DFT results

Si(100) 2×1 with both atoms of every dimer bearing one Cl, etch step (*Ge)2(*SiCl)SiCl + Cl(g) → (*Ge)2SiCl2 + *SiCl• (Cl• breaking the Si-Si dimer bond; Ge in place of two of the site's Si neighbours), in-plane supercell area: 1.18 nm2; rev-vdW-DF2//r²SCAN+rVV10 (remark: not checked against measurements; without the halogen atom's spin-orbit coupling); adsorption energy of the unreacted molecule (negative = exothermic) -0.42 eV
α-cristobalite SiO$_{2}$(101) with 4.9 single Si-OH groups per nm², reaction O-Mg(C5H5)* + NH3 → O-Mg(NH2)* + CpH (co-reactant's ligand exchange; following O-H* + MgCp2 → O-Mg(C5H5)* + CpH; the grafted Mg is bonded to one O and one OH of the surface), 1.63 nm² simulation cell; r²SCAN+rVV10 (remark: not checked against measurements); precursor-state adsorption energy before reaction (negative = bound) -1.13 eV; energy change from the separated reactants to the separated products, at the energetically preferred site found 1.19 eV